orthorhombic AlGaSe3 in No. 25, 1/1 superlattice
functional: HSE
theoretical E_gap: 1.87 eV

Ni3Li in Pm-3m
functional: PBEsol+DMFT
largest long-lived d-shell local moment in the paramagnetic state: 0.274 μB
highest instantaneous on-site magnetic moment of the d electrons: 1.004 μB
ratio of the quasiparticle effective mass to the band mass: 2.217

trigonal ordered ScTa0.5Nb0.5N2 in No. 156, 3/3 superlattice
functional: GGA-PBEsol
electronic density of states near the Fermi level (within about 0.4 eV): 0.104 states/eV per atom

tetragonal Hf2As in No. 139
functional: PET-OMAD-S (machine-learned potential)
Voigt–Reuss–Hill shear modulus: 42.65 GPa
isotropic Young's modulus in the Voigt–Reuss–Hill (VRH) scheme: 115.2 GPa
C11: 165.2 GPa
C12: 123.7 GPa
C13: 85.29 GPa
C33: 243.8 GPa

tetragonal WIr2Ga in No. 123
functional: r²SCAN
heat of formation: -0.40 eV atom⁻¹

Ta2Mo2CoIrRh2 in Pmmm, 1 + 1 superlattice
functional: r2SCAN+rVV10
heat of formation: -0.28 eV atom⁻¹

CsKRbAu3As2 in R3m, 1 + 1 superlattice
functional: GGA-PBEsol
remark: doubtful
m_h* (harmonic average over directions): 0.527 m_0

tetragonal ordered Si0.5Ge0.5S2 in No. 82, 1/1 superlattice
functional: G0W0+BSE
binding energy E_b of the lowest-energy direct exciton: 0.547 eV
energy of the first bright exciton: 3.888 eV
BSE refractive index at 589 nm: 2.404

tetragonal Au2Ga in No. 139
functional: PET-OMAD-S (machine-learned potential)
remark: doubtful: it relaxed to a cell whose proportions differ from the given one's by over 8%
C11: 108.6 GPa
C12: 102.7 GPa
C13: 126.4 GPa
C33: 208.6 GPa
C44: -8.62 GPa
frequency of the highest optical mode at Γ in the computed cell: 150.1 1/cm

tetragonal TiPtCuAu in No. 119
functional: RPA@PBEsol
remark: doubtful: it includes the strain energy of another functional's geometry
heat of formation: -0.47 eV atom⁻¹

monoclinic TiTaRe2Mo2 in No. 6, 2/2 superlattice
functional: PET-OMAD-S (machine-learned potential)
heat of formation: -0.09 eV atom⁻¹

rhombohedral Nb3Ti2Mo2 in No. 166
functional: LDA
theoretical E_gap: 0.00 eV